Computed values

| Crystal | Case | Method | Remark | Energy relative to the polar orthorhombic Pca2_1 film [meV per formula unit] |
|---|---|---|---|---|
| polar Pca2₁ orthorhombic Hf0.5Zr0.5O2 | clamped to the polar phase's (011) plane at -2% biaxial strain, in its own lowest orientation, one quasi-random Hf16Zr16O64 cell | DFT (LDA) | not checked against measurements | 0.0 |
| antipolar orthorhombic (Pbca) HfO2 doped with 6.25 cat.% Ce | clamped to the polar phase's (001) plane at +3% biaxial strain, in its own lowest orientation, one quasi-random Hf30Ce2O64 cell | HSE06 on r²SCAN+rVV10 geometries | not checked against measurements | -8.3 |
| Gd-doped tetragonal (P42/nmc) ZrO2 with Gd on 12.5% of cation sites and compensating vacancies on 3.12% of O sites | clamped to the polar phase's (111) plane at +2% biaxial strain, in its own lowest orientation, one quasi-random Zr28Gd4O62 cell | HSE06 on r²SCAN+rVV10 geometries | the same calculation in r2SCAN+rVV10 missed its lab check; the polar phase is strongly distorted; a more distorted form of the stress-free polar phase is lower; the tetragonal cell is distorted, and is tetragonal only on average | -39.9 |
| antipolar orthorhombic (Pbca) HfO2 doped with 6.25 cat.% Sn | clamped to the polar phase's (001) plane at 0% biaxial strain, in its own lowest orientation, one quasi-random Hf30Sn2O64 cell | DFT (LDA) | not checked against measurements | -16.8 |